Simulation summary

r2SCAN run on Sr2CoRu3Si4 (P-4m2) finished: nearest neighbours (Co–Si) = 2.34 Å, nearest neighbours (Ru–Si) = 2.34 Å, nearest neighbours (Sr–Si) = 3.30 Å
r2SCAN+U run on LaCu3O4 (Pm-3n, no. 223) finished: colour CIELAB (L*) = 47, colour CIELAB (a*) = -5, colour CIELAB (b*) = -7, colour CIELAB (C*) = 9
r2SCAN run on Ba2PdCmO6 (Fm-3m, no. 225) finished: states at the Fermi level per eV per atom of its element (Ba 5d) = 0.009, states at the Fermi level per eV per atom of its element (Pd 4d) = 0.25, states at the Fermi level per eV per atom of its element (Cm 6d) = 0.014, states at the Fermi level per eV per atom of its element (Cm 5f) = 1.11, states at the Fermi level per eV per atom of its element (O 2p) = 0.20
r2SCAN run on Sc3CoGa3Si2 (P-62m) finished: states at the Fermi level = 0.26 per eV per atom
r2SCAN run on TiMn2Pt3 (Cmmm, no. 65) finished: electrons per atom (filled shells, Ti 3d) = 2.8, band centre from the Fermi level (filled shells, Ti 3d) = -2.42 eV, electrons per atom (filled shells, Mn 3d) = 5.5, band centre from the Fermi level (filled shells, Mn 3d) = -3.37 eV, electrons per atom (filled shells, Pt 5d) = 9.0, band centre from the Fermi level (filled shells, Pt 5d) = -3.99 eV
r2SCAN+rVV10 shifted to the HSE06 gap run on RbCrP2Se2S5 (C2, no. 5) finished: refractive index at 589 nm (along c) = 2.39, refractive index at 589 nm (along b) = 2.51, refractive index at 589 nm (perpendicular to the bc plane) = 2.62
HSE06 run on PuCuZnP2 (P3m1, no. 156) finished: calculated band gap = 0.17 eV
r2SCAN+U run on CaCuMg6O8 (P4/mmm, no. 123) finished: states at the Fermi level per eV per atom of its element (Ca 3d) = 0.002, states at the Fermi level per eV per atom of its element (Cu 3d) = 0.38, states at the Fermi level per eV per atom of its element (O 2p) = 0.029
r2SCAN run on Y2Rh2O7 (Fd-3m) finished: interband ε2 (3 eV) = 4.1, interband ε2 (5 eV) = 5.9
HSE06 run on YZnInTe3 (Pnma, no. 62) finished: calculated band gap = 1.49 eV
r2SCAN run on Ag2In8Sn (P-1, no. 2) finished: nearest neighbours (Ag–In) = 2.86 Å, nearest neighbours (In–Sn) = 2.99 Å
r2SCAN shifted to the HSE06 gap run on RbPt2S3 (R-3m, no. 166) finished: refractive index at long wavelengths = 2.68, electronic permittivity = 7.21, refractive index at 589 nm = 3.12, birefringence at long wavelengths = 0.602, birefringence at 589 nm = 0.860, onset of direct absorption at 1 per μm = 2.21 eV